DFT results

| Compound | Space group | Method | Remark | E$_{mix}$ (ref. LuB$_{2}$ and ZrB$_{2}$, both P6/mmm) [meV/atom] |
|---|---|---|---|---|
| Lu$_{2}$ZrB$_{6}$ | R-3m, No. 166 | TPSS | doubtful: it includes the strain energy of another functional's geometry | 0.598 |